Computed values

Task: estimate the HSE result for Fe_Ga–Sn_Ga in GaN (charge-state-specific ground-state geometry) (remark: not checked against measurements).
Answer: relaxation volume (charge 0) 9.0 Å³, slope of the formation energy with tensile biaxial strain in the (001) plane (charge 0) -191 meV/%, slope of the formation energy with tensile strain under uniaxial stress along [100] (charge 0, minimum over orientations) -73 meV/% and slope of the formation energy with tensile strain under uniaxial stress along [100] (charge 0, maximum over orientations) -61 meV/%

Q: What does r²SCAN give for an N vacancy near the heterointerface of Al0.5Ga0.5N grown pseudomorphically on GaN(0001) (1.6 Å deep in GaN from interface 1, the Ga-polar (0001) face of GaN in contact with Al0.5Ga0.5N, 4-fold Ga coordinated) (remark: one site in one model; the same calculation in HSE06 missed its lab check)?
A: The effective correlation energy U (charge +2) is -0.02 eV, the effective correlation energy U (charge +1) is 2.57 eV and the effective correlation energy U (charge 0) is 0.16 eV.

Q: What does TASK give for N on O's site near the interface of amorphous SiO2 on amorphous InGaZnO4 (6.3 Å into the amorphous InGaZnO4 from interface 2) (remark: one site in one model; a metastable level in HSE06; the glass itself may hold the carrier; includes a wider rearrangement of the stack; the same calculation in HSE06 missed its lab check)?
A: The transition level above valence band of amorphous InGaZnO4 (+2/+1) is 1.59 eV.

Task: estimate the HSE06 ΔSCF on r2SCAN geometries result for In_Ge–S_Ge in Ge (at the measured lattice, charge +1, atom: In with 3 Ge at 2.56 Å and 1 S at 2.68 Å, part of the defect) (remark: such values missed their lab check, which had only other elements; one k-point can split like atoms by about 0.3 eV).
Answer: core-level In 3d binding-energy shift (relative to In on Ge's site at charge -1) 1.02 eV

Q: What does r2SCAN+rVV10 give for a 3-atom bismuth nucleus on the clean ZrN(100) surface (most stable isomer not lying flat on the surface) (remark: the program warned about an electronic state)?
A: The shortest Bi-Bi distance within the cluster is 2.91 Å, the shortest distance to a surface N atom is 3.00 Å, the net Bader charge on the cluster is -1.04 e, the net Hirshfeld spin moment on the cluster is 0.9 μB and the adhesion energy against the free cluster frozen in this shape (positive if bound) is 3.23 eV.

Q: What does r²SCAN give for F_O in wurtzite BeO [P63mc, hexagonal] (N↑ − N↓ equivalent to 1 μB at q = 0 and 0 μB at q = -1) (remark: one charge is never the lowest (negative U); such values missed their lab check)?
A: The emission width at 0 K (hole capture at charge -1) is 0.89 eV.

Task: estimate the HSE06-D3(BJ)//r2SCAN+rVV10 result for the reaction O-Al(iBu)2* → O-AlH(iBu)* + Me2C=CH2 (β-hydride elimination; following O-H* + Al(iBu)3 → O-Al(iBu)2* + isobutane; the grafted Al is bonded to one O and one OH of the surface) on α-cristobalite SiO2(101) surface with 4.9 single silanol groups/nm² (calculated in a cell of 1.63 square nanometers).
Answer: lowest unoccupied level of the slab (after the step, with any gaseous product gone, relative to vacuum) -1.38 eV

Q: What does r²SCAN give for an O atom (bonded to 1 In and 2 Zn; 3.04 Å from the defect) at an O vacancy (charge +2; the missing O was bonded to 1 In and 2 Zn; nearest metals Zn at 2.0 Å, Zn at 2.1 Å, In at 2.2 Å, Zn at 3.4 Å and Zn at 3.6 Å) in non-crystalline In-Zn oxide of metal composition In:Zn = 1:1 (remark: such values missed their lab check; a learned potential made the glass)?
A: The quadrupole coupling C_Q of ¹⁷O is 4.45 MHz and the field-gradient asymmetry η is 0.59.